Calculated properties

Calculations on MgSO$_4$ (space group #31) with DFT (PBEsol) yield a calculated bandgap energy of 5.66 eV.
Calculations on Pb$_3$La$_6$O$_2$ (space group #139) with DFT (r2SCAN) yield a calculated bandgap energy of 0.00 eV.
With AM05, we obtain for ordered Ga$_{0.75}$Al$_{0.25}$N (space group #121) (-4.5% strain applied along the [001] axis) a calculated bandgap energy of 2.40 eV. When Ga0.75Al0.25N (alloy) is measured, the optical gap is 4.2 eV (film, nanostructure, 10 K, approximate absorption edge, waveguide layer in GaN quantum dot heterostructure, photoluminescence excitation).
Calculations on Ru$_2$VZr (space group #123) with DFT-LDA yield a calculated bandgap energy of 0.00 eV.